L10 CdPd by r2SCAN => interband ε2 averaged over 800–2500 nm 14
Mn₄LaSr₃O₁₂ (#111) by r²SCAN+U => O 2p orbital occupancy per atom 5.1, centre of gravity of the occupied O 2p states with respect to the Fermi energy -3.12 eV